Computed values

At the r2SCAN meta-GGA level, W₂Zr₅Y₄C₈ (space group P2/m) shows a ρ_calc of 6.94 g/cc, a formation energy ΔEcp relative to the most competing phases of 27 meV atom⁻¹, a cohesive energy of the solid of 7.09 eV per atom and a density of states at the Fermi level of 0.35 per eV per atom. At the r2SCAN meta-GGA level, BeAgNaSiS₄ (space group I4̄) shows a ρ_calc of 3.13 g/cc and a formation energy ΔEcp relative to the most competing phases of 22 meV atom⁻¹. At the r2SCAN meta-GGA level, AgVMoO5(TeO3) (space group P-1) shows a ρ_calc of 4.66 g/cc and a cohesive energy of the solid of 4.87 eV per atom. According to HSEsol, Sn₅AlCd₅GdSb₃As₉ (space group P1) has a ρ_calc of 5.81 g/cc and a formation energy ΔEcp relative to the most competing phases of 90 meV atom⁻¹.